First-principles data

According to PBEsol, a 2D sheet of SnWS3Se (remark: doubtful) has a work function φ of 5.5 eV.
At the PBEsol+SOC level, a 2D sheet of SnSTe (remark: doubtful) shows a work function φ of 5.5 eV.
At the WC+SOC level, a sheet of TiSnSSe3 (remark: doubtful) shows a work function φ of 5.8 eV.
According to PW91, a sheet of Mn2P2S3Te3 (remark: doubtful) has a work function φ of 4.8 eV.
According to HSE06, a 2D sheet of Au2Te2Se (remark: doubtful: this k-mesh is coarse for a metal) has a work function φ of 5.0 eV.
At the HSE06 level, a 2D sheet of CuNi2I6 (remark: doubtful: this k-mesh is coarse for a metal) shows a work function φ of 6.0 eV.
At the PBE level, a 2D sheet of TaSe2 shows a work function φ of 4.6 eV.
According to LDA, a sheet of NbWS4 (+2% uniaxial strain in its plane, at right angles to a shortest lattice vector, other dimensions held) has a work function φ of 6.2 eV.